{"compound": "orthorhombic CeIBr2", "space_group": "Cmcm", "method": "r2SCAN+U", "remark": "the magnetic order is undecided", "maximum local magnetic moment [μ_B]": 1.01, "spontaneous magnetization [T]": 0.08, "energy of the lowest non-ferromagnetic order relative to the ferromagnetic state [meV per magnetic atom]": 0.0}
{"compound": "Cr2OsN4", "space_group": "Fd-3m", "method": "r²SCAN", "maximum local magnetic moment [μ_B]": 2.22, "spontaneous magnetization [T]": 0.00, "magnitude of the spin polarisation P at the Fermi energy [%]": 0.0, "energy of the lowest non-ferromagnetic order relative to the ferromagnetic state [meV per magnetic atom]": -121}
{"compound": "GdNiZn", "space_group": "P-62m", "method": "GGA-PBE", "maximum local magnetic moment [μ_B]": 6.96, "spontaneous magnetization [T]": 0.00, "magnitude of the spin polarisation P at the Fermi energy [%]": 0.0, "energy of the lowest non-ferromagnetic order relative to the ferromagnetic state [meV per magnetic atom]": -10}
{"compound": "monoclinic LuMn5Bi6", "space_group": "C2/m", "method": "r²SCAN", "maximum local magnetic moment [μ_B]": 4.21, "spontaneous magnetization [T]": 0.76, "magnitude of the spin polarisation P at the Fermi energy [%]": 51, "energy of the lowest non-ferromagnetic order relative to the ferromagnetic state [meV per magnetic atom]": 50}
{"compound": "tetragonal LaCoGa", "space_group": "P4/nmm", "method": "r²SCAN", "maximum local magnetic moment [μ_B]": 1.47, "spontaneous magnetization [T]": 0.00, "magnitude of the spin polarisation P at the Fermi energy [%]": 0.0, "energy of the lowest non-ferromagnetic order relative to the ferromagnetic state [meV per magnetic atom]": -34.3}
{"compound": "Mn2CrTaO6", "space_group": "R3", "method": "r2SCAN+U", "maximum local magnetic moment [μ_B]": 4.17, "spontaneous magnetization [T]": 0.00, "energy of the lowest non-ferromagnetic order relative to the ferromagnetic state [meV per magnetic atom]": -39}
{"compound": "trigonal MnTe", "space_group": "P-3m1", "expt.": "MnTe (NiAs type, P63/mmc): ordered moment 5 μB (for Mn)", "method": "r2SCAN+rVV10", "maximum local magnetic moment [μ_B]": 4.26, "spontaneous magnetization [T]": 0.00, "energy of the lowest non-ferromagnetic order relative to the ferromagnetic state [meV per magnetic atom]": -244}
{"compound": "orthorhombic EuMgGe", "space_group": "Pnma", "method": "r²SCAN", "maximum local magnetic moment [μ_B]": 6.84, "spontaneous magnetization [T]": 1.12, "magnitude of the spin polarisation P at the Fermi energy [%]": 100, "energy of the lowest non-ferromagnetic order relative to the ferromagnetic state [meV per magnetic atom]": 19}
{"compound": "CsAuUNTe", "space_group": "P4/nmm", "method": "r²SCAN", "remark": "the magnetic order is undecided", "maximum local magnetic moment [μ_B]": 1.42, "spontaneous magnetization [T]": 0.14, "magnitude of the spin polarisation P at the Fermi energy [%]": 85, "energy of the lowest non-ferromagnetic order relative to the ferromagnetic state [meV per magnetic atom]": 0.0}
{"compound": "triclinic Tl3Fe5O9", "space_group": "P-1", "method": "r²SCAN", "maximum local magnetic moment [μ_B]": 3.86, "spontaneous magnetization [T]": 0.00, "energy of the lowest non-ferromagnetic order relative to the ferromagnetic state [meV per magnetic atom]": -294}
{"compound": "Ba2EuO3", "space_group": "P-3m1", "method": "r2SCAN+rVV10", "maximum local magnetic moment [μ_B]": 6.57, "spontaneous magnetization [T]": 0.00, "magnitude of the spin polarisation P at the Fermi energy [%]": 0.0, "energy of the lowest non-ferromagnetic order relative to the ferromagnetic state [meV per magnetic atom]": -5}
{"compound": "triclinic FeHfF6", "space_group": "P-1", "method": "r2SCAN+U", "remark": "the magnetic order is undecided", "maximum local magnetic moment [μ_B]": 3.49, "spontaneous magnetization [T]": 0.38, "energy of the lowest non-ferromagnetic order relative to the ferromagnetic state [meV per magnetic atom]": -6}
{"compound": "monoclinic Cu3O4", "space_group": "P21/c", "method": "r²SCAN", "maximum local magnetic moment [μ_B]": 0.21, "magnitude of the spin polarisation P at the Fermi energy [%]": 51}
{"compound": "tetragonal Mn2ReO6", "space_group": "P42/mnm", "method": "r2SCAN+rVV10", "remark": "the magnetic order is undecided", "maximum local magnetic moment [μ_B]": 3.32, "spontaneous magnetization [T]": 1.13, "magnitude of the spin polarisation P at the Fermi energy [%]": 100, "energy of the lowest non-ferromagnetic order relative to the ferromagnetic state [meV per magnetic atom]": 2}
{"compound": "orthorhombic TlCu2FeS3", "space_group": "Pma2", "method": "r²SCAN", "maximum local magnetic moment [μ_B]": 3.14, "spontaneous magnetization [T]": 0.00, "energy of the lowest non-ferromagnetic order relative to the ferromagnetic state [meV per magnetic atom]": -368}
{"compound": "triclinic PbMn2O4", "space_group": "P-1", "method": "r2SCAN+U+rVV10", "maximum local magnetic moment [μ_B]": 3.30, "spontaneous magnetization [T]": 0.00, "energy of the lowest non-ferromagnetic order relative to the ferromagnetic state [meV per magnetic atom]": -82}